{"compound": "Ba2BiO", "space_group": "I4/mcm", "method": "PBE", "density [g/cm³]": 6.11, "energy above competing phases [meV/atom]": -69, "cohesive energy [eV/atom]": 4.14, "states at Fermi level [per eV per atom]": 0.15}
{"compound": "Tm3O3ICl2", "space_group": "C2/m", "method": "PBE", "remark": "4f moments left out", "net magnetic moment [μB/atom]": 0.00}
{"compound": "Lu4Ru4Ir3As6", "space_group": "I4/mmm", "method": "PBE", "formation energy [eV/atom]": -0.76}
{"compound": "CeThN3", "space_group": "C2/m", "method": "HSE06", "theoretical band gap [eV]": 1.18}
{"compound": "LiCuTe", "space_group": "F-43m", "method": "r2SCAN", "density [g/cm³]": 5.48, "energy above competing phases [meV/atom]": 77, "cohesive energy [eV/atom]": 3.14}
{"compound": "La2ThO5", "space_group": "R-3m", "method": "HSE06", "theoretical band gap [eV]": 5.58}
{"compound": "LiTaO3", "space_group": "Pnma", "experiment": "LiTaO3 (trigonal, R3c): density = 7.45 g/cm³ (single crystal, 298 K)", "method": "r2SCAN", "density [g/cm³]": 7.73, "energy above competing phases [meV/atom]": 111, "cohesive energy [eV/atom]": 6.45}
{"compound": "Ba3Sr4V2O11", "space_group": "I4/mmm", "method": "r2SCAN+U+rVV10", "net magnetic moment [μB/atom]": 0.00}